First-principles data

Within PBEsol, delafossite GaCuO2 is found to have a shear modulus (Hill average) of 61.77 GPa, a Young's modulus (Hill average) of 164.9 GPa, an elastic constant C11 of 242.8 GPa, an elastic constant C12 of 86.74 GPa and an elastic constant C13 of 107.0 GPa. Al2HfTi3C2 [P3m1] was studied in PET-OMat-S (machine-learned potential), where its shear modulus (Hill average) equals 102.4 GPa, its Young's modulus (Hill average) equals 244.7 GPa, its elastic constant C11 equals 276.2 GPa, its elastic constant C12 equals 66.67 GPa, its elastic constant C13 equals 59.25 GPa and its elastic constant C33 equals 277.3 GPa. Within SevenNet-l3i5 (machine-learned potential), ZnNi2Ga [P4/mmm] (remark: doubtful: it relaxed to a cell whose proportions differ from the given one's by over 8%) is found to have a shear modulus (Hill average) of 38.61 GPa, a Young's modulus (Hill average) of 106.5 GPa, an elastic constant C11 of 201.5 GPa, an elastic constant C12 of 107.8 GPa, an elastic constant C13 of 136.9 GPa and an elastic constant C33 of 160.1 GPa. Within r²SCAN, ordered YSb0.5As0.5 [P4/mmm] is found to have a shear modulus (Hill average) of 47.14 GPa, a Young's modulus (Hill average) of 115.8 GPa, a highest zone-centre vibration of the computed cell of 200.3 cm⁻¹, an energy of mixing from YSb and YAs in the Fm-3m structure of 60.55 meV/atom, a Poisson's ratio (Hill average) of 0.228 and a longitudinal speed of sound in a polycrystal of 4.854 km/s. Within PET-OMat-S (machine-learned potential), Sr2MgS3 [P-3m1] is found to have a shear modulus (Hill average) of 29.48 GPa, a Young's modulus (Hill average) of 74.88 GPa, an elastic constant C11 of 86.69 GPa, an elastic constant C12 of 39.14 GPa, an elastic constant C13 of 34.82 GPa and an elastic constant C33 of 97.90 GPa. Within PET-OMat-S (machine-learned potential), Y3RhAl3Ge2 [P-62m] is found to have a shear modulus (Hill average) of 59.35 GPa, a Young's modulus (Hill average) of 145.7 GPa, an elastic constant C11 of 144.8 GPa, an elastic constant C12 of 48.26 GPa, an elastic constant C13 of 62.87 GPa and an elastic constant C33 of 168.8 GPa. Zr3TiSe8 [R-3m] was studied in rVV10, where its shear modulus (Hill average) equals 13.82 GPa, its Young's modulus (Hill average) equals 36.49 GPa, its elastic constant C11 equals 100.2 GPa, its elastic constant C12 equals 23.71 GPa, its elastic constant C13 equals 12.58 GPa and its elastic constant C33 equals 39.56 GPa. Within SevenNet-0 (machine-learned potential), Cu2CdGeSTe3 [Cm] is found to have a shear modulus (Hill average) of 10.46 GPa, a Young's modulus (Hill average) of 29.14 GPa, a Poisson's ratio (Hill average) of 0.393, a longitudinal speed of sound in a polycrystal of 3.261 km/s, a transverse speed of sound in a polycrystal of 1.369 km/s and an elastic Debye temperature of 153.6 K. GaPt2TiCa [I-4m2] was studied in PET-MAD-S 1.6 (machine-learned potential), where its shear modulus (Hill average) equals 36.08 GPa, its Young's modulus (Hill average) equals 97.92 GPa, its elastic constant C11 equals 136.2 GPa, its elastic constant C12 equals 93.13 GPa, its elastic constant C13 equals 99.76 GPa and its elastic constant C33 equals 185.9 GPa. TaW7 [P4/mmm] was studied in MACE-MPA-0 (machine-learned potential), where its shear modulus (Hill average) equals 141.8 GPa, its Young's modulus (Hill average) equals 375.9 GPa, its elastic constant C11 equals 540.3 GPa, its elastic constant C12 equals 288.6 GPa, its elastic constant C13 equals 246.8 GPa and its elastic constant C33 equals 578.8 GPa. Within SevenNet-l3i5 (machine-learned potential), Mo4WNb [Cmmm] is found to have a shear modulus (Hill average) of 50.92 GPa, a Young's modulus (Hill average) of 143.3 GPa, a Poisson's ratio (Hill average) of 0.407, a longitudinal speed of sound in a polycrystal of 5.379 km/s, a transverse speed of sound in a polycrystal of 2.130 km/s and an elastic Debye temperature of 283.5 K. Within PBEsol, Cd4GeS5 [I4/mmm] (remark: doubtful: differences from other cells or methods may come from unequal k-meshes, smearings or other settings) is found to have a shear modulus (Hill average) of 38.54 GPa, a Young's modulus (Hill average) of 99.90 GPa, an elastic constant C11 of 129.9 GPa, an elastic constant C12 of 66.25 GPa, an elastic constant C13 of 48.65 GPa and an elastic constant C33 of 148.3 GPa. TaRhGe [F-43m] was studied in PBEsol, where its shear modulus (Hill average) equals 76.95 GPa, its Young's modulus (Hill average) equals 204.8 GPa, its elastic constant C11 equals 274.1 GPa, its elastic constant C12 equals 165.9 GPa and its elastic constant C44 equals 97.49 GPa. Within PET-OMat-S (machine-learned potential), Co3PtSi8 [Pm-3m] is found to have a shear modulus (Hill average) of 55.53 GPa, a Young's modulus (Hill average) of 149.8 GPa, a highest zone-centre vibration of the computed cell of 401.7 cm⁻¹, an energy of mixing from CoSi2 and PtSi2 in the Fm-3m structure of -11.94 meV/atom, a Poisson's ratio (Hill average) of 0.349 and a longitudinal speed of sound in a polycrystal of 6.285 km/s. MgZr2Ga [P4/mmm] was studied in PET-MAD-S 1.6 (machine-learned potential), where its shear modulus (Hill average) equals 44.08 GPa, its Young's modulus (Hill average) equals 112.2 GPa, its elastic constant C11 equals 121.0 GPa, its elastic constant C12 equals 62.57 GPa, its elastic constant C13 equals 60.41 GPa and its elastic constant C33 equals 130.4 GPa. Within PET-OMat-S (machine-learned potential), ordered In0.4Al0.6P [R3m] is found to have a shear modulus (Hill average) of 38.73 GPa, a Young's modulus (Hill average) of 98.49 GPa, an elastic constant C11 of 128.8 GPa, an elastic constant C12 of 45.83 GPa, an elastic constant C13 of 38.36 GPa and an elastic constant C33 of 144.3 GPa. Ga3B4P7 [I-4m2] was studied in PBEsol, where its shear modulus (Hill average) equals 90.81 GPa, its Young's modulus (Hill average) equals 218.9 GPa, its elastic constant C11 equals 252.8 GPa, its elastic constant C12 equals 35.61 GPa and its elastic constant C13 equals 74.24 GPa. Within PET-OMat-S (machine-learned potential), PbGe3Si2N8 [R3m] is found to have a shear modulus (Hill average) of 136.6 GPa, a Young's modulus (Hill average) of 337.9 GPa, an elastic constant C11 of 443.4 GPa, an elastic constant C12 of 134.7 GPa, an elastic constant C13 of 67.95 GPa and an elastic constant C33 of 495.7 GPa. Zn3FeNb2 [R-3m] was studied in MACE-MPA-0 (machine-learned potential), where its shear modulus (Hill average) equals 66.27 GPa, its Young's modulus (Hill average) equals 171.8 GPa, its elastic constant C11 equals 221.7 GPa, its elastic constant C12 equals 109.6 GPa, its elastic constant C13 equals 93.59 GPa and its elastic constant C33 equals 229.1 GPa. As2STeSe [P2/m] was studied in rVV10, where its shear modulus (Hill average) equals 23.44 GPa, its Young's modulus (Hill average) equals 58.68 GPa, its Poisson's ratio (Hill average) equals 0.252, its longitudinal speed of sound in a polycrystal equals 3.706 km/s and its transverse speed of sound in a polycrystal equals 2.134 km/s. Within MACE-MPA-0 (machine-learned potential), Ba2SrLa4O9 [R3] is found to have a shear modulus (Hill average) of 28.82 GPa, a Young's modulus (Hill average) of 77.76 GPa, an elastic constant C11 of 140.7 GPa, an elastic constant C12 of 75.58 GPa, an elastic constant C13 of 47.36 GPa and an elastic constant C33 of 152.2 GPa. Within MACE-MPA-0 (machine-learned potential), Co2Gd2SiGe5 [Amm2] is found to have a shear modulus (Hill average) of 54.74 GPa, a Young's modulus (Hill average) of 142.0 GPa, a highest zone-centre vibration of the computed cell of 366.6 cm⁻¹, an energy of mixing from GdCoSi3 and GdCoGe3 in the I4mm structure of 13.71 meV/atom, a Poisson's ratio (Hill average) of 0.297 and a longitudinal speed of sound in a polycrystal of 4.943 km/s. Within PET-OMAD-S (machine-learned potential), CuV2C [R3m] is found to have a shear modulus (Hill average) of 77.67 GPa, a Young's modulus (Hill average) of 203.3 GPa, an elastic constant C11 of 297.7 GPa, an elastic constant C12 of 111.0 GPa, an elastic constant C13 of 125.9 GPa and an elastic constant C33 of 276.5 GPa. NiTa3 [Pm-3n] was studied in PBEsol, where its shear modulus (Hill average) equals 102.8 GPa, its Young's modulus (Hill average) equals 266.5 GPa, its elastic constant C11 equals 437.2 GPa, its elastic constant C12 equals 108.8 GPa, its elastic constant C44 equals 74.38 GPa and its highest zone-centre vibration of the computed cell equals 271.4 cm⁻¹.